Calculated properties

[TPSS] Hg₃Zn₃S₅Se in P3m1: theoretical HOMO-LUMO gap = 0.000 eV
[DFT-LDA] potassium gallium fluoride (KGaF₄) in I-4m2, (100) facet, film 14.9 angstroms in thickness: ionization potential (IP) = 8.96 eV
[r2SCAN meta-GGA] titanium tungsten aluminum carbide (TiW₃Al₂C₂) in P3m1, Mo replacing W (site 2 of 3), substituted fraction x = 1/12: ΔE_sub = -0.47 eV
[HSE06@PBE] zinc-blende AlP in F-43m, (110) surface, 11.6 Å film: theoretical Eg^dir = 2.470 eV [measured: bulk AlP (zincblende, F-43m): smallest direct gap 3.62 eV (298 K)]
[MACE-MPA-0 (machine-learned potential)] Au-Al compound AuAl in P2₁/m, (100) facet, film 6.4 angstroms in thickness (remark: doubtful): surface energy γ = 0.96 J/m^2
[GGA-PBEsol] Mg₂TiGeO₆ in R3, neutral Ti-on-Mg antisite (site 2 of 2), 40-atom host supercell: total magnetization of the cell = 2 μ_B, max. atomic spin moment ms = 0.584 μ_B
[GGA-PBEsol] cadmium tin oxide (CdSnO₃) in C2/m (remark: doubtful): hole effective mass (harmonic mean over directions) = 3.208 m_e
[GGA-PBEsol] Hf3Ta3BC5 in P1, O substituting for C (site 1 of 5), 1 in 15 (remark: doubtful): ΔE_sub = -2.82 eV
[GGA-PBEsol] scandium gallium aluminum nitride (ScGaAl₂N₄) in P3m1, Mg replacing Al (site 1 of 2), substituted fraction x = 1/8: ΔE_sub = 3.02 eV
[MACE-MPA-0 (machine-learned potential)] hafnium zirconium carbide (Hf₂ZrC₃) in P-3m1, (10-10) facet, film 11.3 angstroms in thickness: surface energy γ = 3.60 J/m^2
[PET-MAD-S 1.6+D3(BJ) (machine-learned potential)] Bi3SbSe3Te3 in Cm: V/N = 31.4 Å3/atom
[GGA-PBEsol] Bi₂As₂Se₃Te₃, two-dimensional crystal: mean NN distance = 2.794 Å, distance between the outermost atomic planes = 7.209 Å, a = 4.044 Å, b-axis lattice constant = 6.979 Å, mean bond length at the As site for 6-fold coordination = 2.808 Å